We ran MACE-MPA-0 (machine-learned potential) on Ge2ZrTiO8 (space group Pmm2) (remark: doubtful: it relaxed to a cell whose proportions differ from the given one's by over 8%) and found that its ΔHf is -2.4 eV per atom. We ran GGA-PBEsol on ruthenium cobalt palladium silicide (RuCo2PdSi8) (space group Pmmm) and found that its ΔHf is -0.5 eV per atom.